Compound & Space group & Case & Method & Remark & Result \\
\hline
MgHgPb$_{2}$As$_{4}$ & I$\bar{4}$, #82 & under biaxial strain of +0.5% in the (001) plane & TM & - & V/N 29.3 Å^3/atom \\
LuAg$_{2}$ & P6/mmm, #191 & - & PBEsol & without LO-TO splitting & highest-frequency Γ mode without LO–TO splitting 178 cm^-1 \\
Ag$_2$S$_4$SbSn & P2/m, no. 10 & - & PET-OMat-S (machine-learned potential) & - & formation enthalpy -0.20 eV per atom \\
MnNi2 & Pnma & - & PBEsol & - & net magnetization 0.00 μB per atom \\
Cd$_{3}$Zn$_{5}$S$_{4}$Se$_{4}$ & P3m1, #156 & 2 GPa & HSE06 & - & conduction-band effective mass 0.17 m0 \\
AcCd$_{2}$BiO$_{6}$ & R3, #146 & under biaxial strain of -3.6% in the (0001) plane & HSEsol & - & theoretical direct band gap 2.350 eV \\
MnCo2Fe8 & C2/m & - & MACE-MPA-0 (machine-learned potential) & - & bulk modulus B 196 GPa \\
Sr$_{2}$RhCoN & P4/mmm, #123 & - & MS0 & doubtful: the cell isn't fully relaxed & mean density of states in a window of roughly ±0.2 eV centred on E$_{F}$ 0.501 states/eV per atom; spin polarisation of the electronic states near the Fermi level -15.98 %; max. atomic spin moment m$_{s}$ 2.072 μ_B \\
Fe$_{4}$Ir$_{2}$GaGe & P$\bar{4}$m2, #115 & - & r2SCAN & - & V/N 12.9 Å^3/atom \\
FeCo$_{2}$Rh & Pmm2, #25 & - & v2-sregTM & not the ground state & mean density of states in a window of roughly ±0.2 eV centred on E$_{F}$ 0.975 states/eV per atom; Fermi velocity averaged over the Fermi surface 2.929 10⁵ m/s; spin polarisation of the electronic states near the Fermi level -27.70 %; max. atomic spin moment m$_{s}$ 2.705 μ_B \\
Au$_{8}$Ag$_{3}$ & C2/m, #12 & under biaxial strain of +1.5% in the (001) plane & vdW-DF-cx & - & ΔE vs. the undeformed cell 3.046 meV per atom; average in-plane stress (tensile positive) 1.551 GPa \\
TaCrIr6 & P4/mmm & - & PBEsol & - & V/N 14.1 Å^3/atom \\
Hf5Zn & P4/mmm & - & r2SCAN & - & bulk modulus B 110 GPa \\
Zr$_{2}$Rh$_{2}$GaAl & P$\bar{6}$m2, #187 & - & MACE-MPA-0 (machine-learned potential) & without LO-TO splitting & highest-frequency Γ mode without LO–TO splitting 314 cm^-1 \\
Ga$_{2}$Al$_{2}$NSb$_{3}$ & P3m1, #156 & constrained to the Ga$_{2}$Al$_{2}$NAs$_{3}$ lattice & r2SCAN+rVV10 & - & theoretical VBM–CBM gap 0.00 eV \\
BaMgF4 & Cmcm & +3% uniaxial strain along [010] & r2SCAN & - & conduction-band effective mass 0.52 m0 \\